Simulation summary

According to r2SCAN, orthorhombic Ir2K6O9 [Pmmn] has a volumetric mass density of 4.24 g cm⁻³, a formation energy ΔEcp relative to the most competing phases of 11 meV per atom and a cohesive energy (E_coh) of 3.98 eV per atom.
According to HSE06, triclinic BaClF4H6N3Zn3 [P1] has a volume of 13 A^3/atom.
According to r2SCAN, CaBe2Ge2-type As2LaNi2 (101) (treated as non-magnetic) has a work function of 2.9 eV.
According to r2SCAN, trigonal O15Sn5Ta4 [P-3m1] has a volume of 15 A^3/atom.
At the r2SCAN level, tetragonal GeO12Ta4 [I-4] shows a volumetric mass density of 7.44 g cm⁻³, a formation energy ΔEcp relative to the most competing phases of 3 meV per atom and a cohesive energy (E_coh) of 6.97 eV per atom.
At the PBEsol level, the (102) surface of Nb2CoOsSn2 [I-42d] (no spin) shows a work function of 4.3 eV.
According to r2SCAN, the (010) facet of monoclinic NaSbO2 (sodium antimonite) [C2/c] has an ionization potential (IP) of 4.7 eV.
At the r2SCAN with spin-orbit coupling, by independent particles and with the shift to HSE06's gap, at long wavelengths level, monoclinic LaMoS12Ta3W2 [P2_1/m] (gap: HSE06, wavelength: 343, thickness: 500) shows a zero-frequency IPA refractive index n(0) including spin–orbit interaction of 3.16 and a zero-frequency IPA birefringence including spin–orbit interaction of 0.622.
According to r2SCAN, monoclinic O9V5 [C2/c] has a magnetization M of 0.5 μ_B/atom.
At the r2SCAN level, monoclinic KLiS4 [C2/c] shows a compression modulus of 11 GPa.
At the r2SCAN+rVV10 level, triclinic O13Tc2W2 (001) [P-1] shows a semilocal IP of 9.03 eV and an electron affinity χ from a semilocal functional of 7.42 eV.
According to r2SCAN+U+rVV10, MgMo3F20 [P-3] has a ΔEf of -2.7 eV per atom.